Comparing methods with experiment: density

K2TiCl6 (Fm-3m). Calculations give 2.692 g/cm³ with LDA. Experiment gives 2.4 g/cm³ (298 K).

FeSi-type CoSi. Calculations give 7.02 g/cm³ with LDA, 6.648 g/cm³ with PBE, 6.9 g/cm³ with r²SCAN+rVV10, 6.97 g/cm³ with r²SCANh, 6.75 g/cm³ with r²SCAN-L, 6.849 g/cm³ with PBEsol, 6.58 g/cm³ with derived from the RPA on the volume (on r²SCAN's orbitals) and 6.863 g/cm³ with r2SCAN. Measurements give 6.5 g/cm³ (B20) and 6.56 g/cm³ (300 K).

In (I4/mmm). Calculations give 6.938 g/cm³ with PBE, 7.452 g/cm³ with PBEsol, 7.25 g/cm³ with r2SCAN and 7.715 g/cm³ with LDA. Experiment gives 7.3 g/cm³ (face-centred tetragonal, 293 K), 7.29 g/cm³ (distorted cubic close-packed, 298 K), 7.31 g/cm³ (face-centred tetragonal, 293 K) and 7.28 g/cm³ (298 K, from structural data).

GaCl3 (P-1). Calculations give 2.526 g/cm³ with r²SCAN+D3(BJ). Experiment gives 2.47 g/cm³ (triclinic).

Tl4S3 (P21/c). Calculations give 7.82 g/cm³ with r²SCAN+rVV10. Measurements give 7.8 g/cm³ (monoclinic).

Ti2InC MAX phase. Calculations give 6.15 g/cm³ with r2SCAN, 6.21 g/cm³ with r²SCAN+rVV10, 6.073 g/cm³ with PBE and 6.298 g/cm³ with PBEsol. In the lab it is 6.19 g/cm³ (X-ray diffraction).

LiSrAl3N4 (P-1). Calculations give 3.72 g/cm³ with r2SCAN. In the lab it is 3.67 g/cm³ (Eu2+-activated phosphor).

orthorhombic Ba2SiO4 (Pnma). Calculations give 5.51 g/cm³ with r²SCAN0, 5.43 g/cm³ with HSE06, 5.53 g/cm³ with r²SCAN+rVV10, 5.44 g/cm³ with r2SCAN, 5.569 g/cm³ with PBEsol and 5.47 g/cm³ with r²SCANh. In the lab it is 5.4 g/cm³ and 5.48 g/cm³ (Eu2+-activated phosphor).